First-principles data

rev-vdW-DF2 gives ordered WTaSe0.5Te3.5 in Pm an average of the 6 shortest interatomic distances from the Ta site of 2.763 angstrom.
PBEsol predicts that TaMo3N4 in C2/m has an average of the 6 shortest interatomic distances from the Ta site of 2.176 angstrom.
PBEsol gives TaTiV2O8 in Cm an average of the 6 shortest interatomic distances from the Ta site of 1.988 angstrom.
PBEsol predicts that RuTaO4 in P2_1/c has an average of the 6 shortest interatomic distances from the Ta site of 2.017 angstrom.
PBEsol predicts that Ta4VCr2N7 in C2/m (remark: doubtful) has an average of the 6 shortest interatomic distances from the Ta site of 2.150 angstrom.
PBE predicts that ordered Nb0.8Ta0.2N in C2/m has an average of the 6 shortest interatomic distances from the Ta site of 2.184 angstrom.
PBEsol predicts that Ta2O5 (ditantalum pentoxide) in C2/m has an average of the 6 shortest interatomic distances from the Ta site of 1.991 angstrom.
PBE predicts that Ti3TaO8 in P2/m has an average of the 6 shortest interatomic distances from the Ta site of 2.005 angstrom.
r2SCAN gives HfTa2N3 in P2/m an average of the 6 shortest interatomic distances from the Ta site of 2.220 angstrom.
PBEsol predicts that Li5TaO5 in C2/m has an average of the 6 shortest interatomic distances from the Ta site of 1.988 angstrom.
rev-vdW-DF2 gives ZrTa2SnS8 in P2 an average of the 6 shortest interatomic distances from the Ta site of 2.475 angstrom.
PBE+D3(BJ) predicts that TaPtS4 in P2/m has an average of the 6 shortest interatomic distances from the Ta site of 2.464 angstrom.
PBE gives RhTa3O8 in P2/m an average of the 6 shortest interatomic distances from the Ta site of 2.040 angstrom.